Within HSE06 hybrid DFT, the Ru$_{\mathrm{Hf}}$ defect in monoclinic hafnia in P2$_1$/c, monoclinic (net spin moment: 1 μB for charge -3, 0 μB for charge -4, metastable defect configuration for charge -3) (remark: one charge is never the lowest (negative U); a lower electronic state was found; one vibration describes it poorly; such values missed their lab check) is found to have a S (q = -3, from the q = -4 geometry) of 61, a ħω_eff, charge state q = -3, along the -3/-4 configuration coordinate of 24 meV, a S (q = -4, from the q = -3 geometry) of 66 and a ħω_eff, charge state q = -4, along the -3/-4 configuration coordinate of 24 meV.

Within r2SCAN meta-GGA, the Nb$_{\mathrm{Si}}$ defect in low quartz (silica) (net spin moment: 2 μB for charge -1, 1 μB for charge -2) (remark: a lower electronic state was found; one vibration describes it poorly; such values missed their lab check) is found to have a S (q = -1, from the q = -2 geometry) of 68, a ħω_eff, charge state q = -1, along the -1/-2 configuration coordinate of 45 meV, a ħω_eff, charge state q = -2, along the -1/-2 configuration coordinate of 41 meV and a full width at half maximum of the emission band at 0 K for hole capture at charge -2 of 0.54 eV.